Computed values

## K<sub>9</sub>Sm<sub>3</sub>Si<sub>12</sub>O<sub>32</sub>F<sub>2</sub> (P-1)
DFT-r2SCAN results
effective electron mass at 8° to the b* axis: 0.52 m0
electron effective mass at 14° from [10−1]: 0.53 m0
electron effective mass at 16° from [101]: 0.54 m0

## NaCaMoF<sub>6</sub> (P-31c)
r2SCAN+U results
electron mass m* in the basal (ab) plane: 0.81 m0
electron m* (∥ c): 0.80 m0

## CdO (I4/m)
DFT-r2SCAN results
electron mass m* in the basal (ab) plane: 0.20 m0
electron m* (∥ c): 0.17 m0
measured: CdO (Fm-3m): electron mass = 0.2 m_e (300 K), electron mass = 0.3 m_e

## Cu<sub>2</sub>ZrTe<sub>2</sub>Se (C2/m)
DFT-r2SCAN results
effective electron mass in the b direction: 0.40 m0
m<sub>e</sub>* (3° from a*): 1.2 m0
electron mass 3° off the c-axis: 3.6 m0

## PtSeS (R-3m)
r2SCAN+rVV10 results
electron mass m* in the basal (ab) plane: 0.46 m0
electron m* (∥ c): 0.51 m0

## Rb4Sc3UTe8 (R-3m)
r2SCAN+rVV10 results
electron mass m* in the basal (ab) plane: 0.55 m0
electron m* (∥ c): 1.1 m0

## CsPb (I41/acd)
DFT-r2SCAN results
electron mass m* in the basal (ab) plane: 0.43 m0
electron m* (∥ c): 0.33 m0

## C<sub>13</sub>H<sub>15</sub>N<sub>3</sub>O<sub>2</sub>S (P-1)
r2SCAN+rVV10 results
electron effective mass at 16° from [110]: 8.7 m0
electron mass 19° off the c-axis: 28 m0
electron effective mass at 30° from the a axis: 40 m0

## Ca<sub>2</sub>SF<sub>2</sub> (P-3m1)
DFT-r2SCAN results
electron mass m* in the basal (ab) plane: 0.94 m0
electron m* (∥ c): 0.49 m0

## BaAgSb (P-6m2)
r2SCAN+rVV10 results
electron mass m* in the basal (ab) plane: 0.43 m0
electron m* (∥ c): 2.3 m0

## NdCuMgSe3 (P21/m)
DFT-r2SCAN results
electron effective mass along the a axis: 0.31 m0
effective electron mass in the b direction: 0.39 m0
electron effective mass perpendicular to the ab plane: 1.2 m0

## C<sub>13</sub>H<sub>13</sub>OP (Pc)
r2SCAN+rVV10 results
effective electron mass in the b direction: 2.4 m0
electron m* (∥ c): 3.1 m0

## BiAlO3 (R3m)
DFT-r2SCAN results
electron mass m* in the basal (ab) plane: 0.32 m0
electron m* (∥ c): 0.38 m0

## farringtonite (Mg<sub>3</sub>(PO<sub>4</sub>)<sub>2</sub>)
DFT-r2SCAN results
electron mass 16° off the c-axis: 0.51 m0
effective electron mass in the b direction: 0.51 m0
m<sub>e</sub>* (16° from a*): 0.52 m0

## Sn(SCN)<sub>2</sub> (P-1)
r2SCAN+rVV10 results
electron effective mass at 16° from [011]: 0.74 m0
electron effective mass at 17° from [01−1]: 1.9 m0
electron effective mass at 3° from the a axis: 5.7 m0

## Na<sub>3</sub>SmTm<sub>2</sub>Se<sub>6</sub> (C2/m)
r2SCAN+rVV10 results
electron effective mass along the a axis: 0.44 m0
effective electron mass in the b direction: 0.44 m0
electron effective mass perpendicular to the ab plane: 0.67 m0

## ZnIn2S4 (P2/m)
r2SCAN+rVV10 results
electron mass 2° off the c-axis: 0.23 m0
electron mass transverse to that direction: 0.20 m0

## BaSn<sub>3</sub>S<sub>6</sub> (P2<sub>1</sub>/m)
r2SCAN+rVV10 results
effective electron mass in the b direction: 0.38 m0
electron mass 8° off the c-axis: 0.89 m0
m<sub>e</sub>* (8° from a*): 2.1 m0

## FrZnGaF<sub>6</sub> (Imma)
DFT-r2SCAN results
electron effective mass along the a axis: 0.44 m0
effective electron mass in the b direction: 0.45 m0
electron m* (∥ c): 0.45 m0

## Li<sub>2</sub>SrPH (Cmcm)
DFT-r2SCAN results
electron effective mass along the a axis: 0.64 m0
electron m* (∥ c): 0.80 m0
effective electron mass in the b direction: 1.6 m0

## Li<sub>2</sub>NiO<sub>2</sub> (Immm)
r2SCAN+U results
electron effective mass along the a axis: 0.90 m0
electron m* (∥ c): 1.4 m0
effective electron mass in the b direction: 7.6 m0

## Na<sub>5</sub>SnAs<sub>3</sub> (P2<sub>1</sub>/c)
DFT-r2SCAN results
effective mass of electrons at an angle of 3° to the normal of the ab plane: 0.16 m0
electron mass transverse to that direction: 0.14 m0

## CsVF<sub>6</sub> (R-3m)
DFT-r2SCAN results
electron mass m* in the basal (ab) plane: 18 m0
electron m* (∥ c): 39 m0

## Ca<sub>3</sub>BiO<sub>3</sub>Cl<sub>3</sub> (Pnma)
DFT-r2SCAN results
electron effective mass along the a axis: 5.8 m0
effective electron mass in the b direction: 6.3 m0
electron m* (∥ c): 18 m0

## VPO<sub>4</sub> (Cc)
r2SCAN+U results
electron effective mass at 12° from the a axis: 5.4 m0
effective mass of electrons at an angle of 12° to the normal of the ab plane: 18 m0
effective electron mass in the b direction: 30 m0

## Li<sub>5</sub>BS<sub>4</sub> (Pmmn)
DFT-r2SCAN results
electron effective mass along the a axis: 0.54 m0
effective electron mass in the b direction: 0.61 m0
electron m* (∥ c): 0.84 m0

## C11H10BrN3O (P-1)
r2SCAN+rVV10 results
[1−10]-direction electron mass: 2.6 m0
effective mass of electrons at an angle of 6° to the normal of the ab plane: 26 m0

## Zn<sub>3</sub>In<sub>2</sub>O<sub>6</sub> (P1)
DFT-r2SCAN results
effective mass of electrons at an angle of 3° to the normal of the ab plane: 0.22 m0
electron mass transverse to that direction: 0.20 m0

## NaDyNiWO<sub>6</sub> (P2<sub>1</sub>)
r2SCAN+U results
effective electron mass in the b direction: 4.1 m0
electron effective mass at 20° from [101]: 42 m0

## Na<sub>2</sub>FeO<sub>4</sub> (Cmcm)
r2SCAN+U results
electron effective mass along the a axis: 3.1 m0
effective electron mass in the b direction: 5.2 m0
electron m* (∥ c): 30 m0

## C<sub>18</sub>H<sub>48</sub>GeSi<sub>4</sub> (R3)
r2SCAN+rVV10 results
electron mass m* in the basal (ab) plane: 0.90 m0
electron m* (∥ c): 1.5 m0

## KAgIrF<sub>6</sub> (P312)
DFT-r2SCAN results
electron mass m* in the basal (ab) plane: 6.2 m0